Simulation summary

Formula	System	Functional	Remark	Result
interfacial Ru in the Ir(111)/SiO2(0001) coincidence interface (crystalline SiO2, α-quartz structure, O-terminated)	most compressed Ir site, solute density 1/0.83 nm⁻², coincidence cell 13:4, twist 13.9°, ε(SiO2) = -0.4%, -0.4%	DFT-r2SCAN	not checked against measurements; an idealized interface, with no sites tried inside the SiO2; the partner has distorted	solute binding energy relative to a substitutional site in bulk Ir, negative if bound 0.02 eV
Cl at the Σ5 (210)[001] symmetric tilt grain boundary in fcc Ir	substituting for Ir 0.9 Å from the boundary plane, one solute atom per 0.83 nm²	DFT-r2SCAN	this method missed its lab check	solute binding energy relative to a substitutional site in bulk Ir, negative if bound -1.86 eV
Ni at the Ir(111)/TiN(111) coincidence interface with Ti-terminated TiN	substituting on the most open Ir site, one solute atom per 1.02 nm², matched at 16:13 surface cells, rotated by 13.9°, TiN strained by 0.8% and 0.8%	DFT-r2SCAN	not checked against measurements; an idealized interface, with no sites tried inside the TiN	solute binding energy relative to a substitutional site in bulk Ir, negative if bound 0.11 eV
Al at the Ir(111)/β-Si3N4(0001) coincidence interface	solute coverage 1 atom per 1.60 nm², 25:3 coincidence cell, 30° rotation, Si3N4 strained 3.2% and 3.2%	DFT-r2SCAN	not checked against measurements; an idealized interface, with no sites tried inside the Si3N4	lowest segregation energy, referenced to a substitutional site in bulk Ir (negative values favour segregation) -0.68 eV
oxygen segregated at the Ir(111)∥N-terminated wz-AlN(000-1) coincidence interface	solute coverage 1 atom per 0.77 nm², 4:3 coincidence cell, 30° rotation, AlN strained 1% and 1%	DFT-r2SCAN	not checked against measurements; an idealized interface, with no sites tried inside the AlN; a lower, rearranged form isn't counted	lowest segregation energy, referenced to a substitutional site in bulk Ir (negative values favour segregation) -2.17 eV
O at the coincidence interface of Ir(111) with two sheets of graphene	one solute atom per 0.83 nm², matched at 13:16 surface cells, rotated by 13.9°, graphene strained by -0.5% and -0.5%	rev-vdW-DF2	not checked against measurements; an idealized interface, with no sites tried inside the graphene	lowest segregation energy, referenced to a substitutional site in bulk Ir (negative values favour segregation) -3.57 eV
O at the Ir(111)/TaN(0001) coincidence interface with Ta-terminated WC-type TaN	lowest-energy interstitial site, 1 solute per 1.02 nm², 16:13 surface-cell coincidence, twist 13.9°, TaN strain 2.7% and 2.7%	DFT-r2SCAN	not checked against measurements; an idealized interface, with no sites tried inside the TaN	solute binding energy relative to a substitutional site in bulk Ir, negative if bound -4.53 eV